DFT results

| formula | space group | case | functional | remark | substitution energy [eV] |
|---|---|---|---|---|---|
| Zn4S3Se | P63mc | Se-site Br, 1 in every 6 substituted | GGA-PBEsol | - | 1.6 |
| CuRu3Ta2Ti2 | R3m | Cu-site Pt, 1 in every 4 substituted | PET-OMat-S (machine-learned potential) | - | -1.1 |
| AgBa2O3 | Immm | O-site N (next to 2 Ag), 1 in every 15 substituted | GGA-PBEsol | - | 4.1 |
| ZnCd2Mg3S6 | P3m1 | Zn-site Al, 1 in every 4 substituted | GGA-PBEsol | - | 0.6 |
| Cu2CaBaSi2 | P-3m1 | Si-site Al, 1 in every 8 substituted | r²SCAN | doubtful | 0.8 |
| CoWGe | P31m | Ge-site As (9-fold site), 1 in every 9 substituted | r²SCAN | - | -0.1 |
| ScIn2N3 | Cc | Pb substituting for In (site 2 of 2), 1 in 12 | r²SCAN+rVV10 | - | 2.2 |
| D019 Co3Mo | - | Co-site Bi, 1 in every 18 substituted | GGA-PBEsol | - | 3.2 |
| InTe | Fm-3m | W substituting for In, 1 in 16 | AM05 | doubtful: it includes the strain energy of another functional's geometry | 2.4 |
| Bi2Cu2LaS2O4 | C2/m | S-site Cl, 1 in every 8 substituted | LDA | doubtful: it includes the strain energy of another functional's geometry | -1.0 |
| chalcopyrite ZnSiAs2 | I-42d | Ru substituting for Si, 1 in 8 | BEEF-vdW | doubtful: it includes the strain energy of another functional's geometry | 1.2 |
| CaMgGa2 | P4/mmm | Ag substituting for Mg, 1 in 8 | PBEsol+SOC | - | 0.4 |
| PtY8Ge3Te4 | R-3m | Y-site Lu (next to 3 Ge and 3 Te), 1 in every 16 substituted | r²SCAN | - | 0.3 |
| ScNi2B | P3212 | Pd substituting for Ni, 1 in 18 | HSE06 | doubtful: it includes the strain energy of another functional's geometry | -0.3 |
| Sc4AsSb3 | Cmmm | Sb-site Sn (site 2 of 2), 1 in every 12 substituted | PET-OMat-S (machine-learned potential) | - | 1.1 |
| Zn2Rh4TiMg | P4/mmm | Zn-site Cd (site 1 of 2), 1 in every 8 substituted | GGA-PBEsol | - | 1.0 |
| Mn5Si3-type Zr5Si3 | P63/mcm | Zr-site Ta (8-fold site), 1 in every 20 substituted | r²SCAN | - | 0.3 |
| ZrNiAl | P-62m | Hf substituting for Zr, 1 in 9 | r²SCAN | - | 0.0 |
| SeS2 | P1 | Se-site Ga (site 1 of 2), 1 in every 12 substituted | HSE06+D3(BJ) | doubtful: it includes the strain energy of another functional's geometry | 0.3 |
| AuInBi | C2/m | Sn substituting for Bi, 1 in 8 | r²SCAN | - | 0.1 |
| Al6Cu | I4/mmm | Cu-site Co, 1 in every 5 substituted | LDA | doubtful: it includes the strain energy of another functional's geometry | -1.0 |
| GaRh9W2 | P4/mmm | Ga-site In, 1 in every 4 substituted | r²SCAN | - | 0.4 |
| β-SrSi2 | I41/amd | Sr-site Ba, 1 in every 10 substituted | r²SCAN | - | 0.2 |
| Cu4PtTi | F-43m | Ti-site Ta, 1 in every 4 substituted | HSE06 | - | 0.5 |